Computed values

Compound & Symmetry & Functional & Enthalpy of formation [eV per atom] \\
\hline
Hf$_4$IrRhCo$_2$ & Amm2 & MACE-MPA-0 (machine-learned potential) & -0.64 \\
HfTa$_2$Se$_4$ & C2/m & PBEsol & -0.90 \\
WSBr$_2$I$_2$ & P1 & rev-vdW-DF2 & -0.57 \\
Zr$_2$Sn$_2$S$_7$Se & P3m1 & r²SCAN+D3(BJ) & -1.22 \\